Compound & Symmetry & Case & Functional & E$_{strained}$ − E$_{unstrained}$ [meV atom⁻¹] & Direction-averaged in-plane stress σ$_{ip}$ (positive for tension) [GPa] \\
\hline
KInS & P2$_1$/m & +2% (001) biaxial strain & GGA-PBEsol & 1.837 & 0.489 \\